With DFT (r2SCAN), we obtain for the Pd$_3$Se (100) surface (No. 63) (11.5 Å thick film) a surface energy of 1.36 J/m^2.
Calculations on the Mg$_2$STe (110) surface (No. 122) (8.6 Å thick film) with hybrid DFT (HSE06) yield a surface energy of 0.44 J/m^2.